First-principles data

RPBE on rescaled rev-vdW-DF2 geometries run on single N-for-Al substitution 4.4 Å under the mixed Al–Ir termination of IrAl(110), N relaxes off the site (remark: the same calculation in rev-vdW-DF2 missed its lab check on pure metals) finished: substitution energy of N for Al (N referenced to gas-phase NH3 minus 3/2 H2, Al to solid Al) = 6.34 eV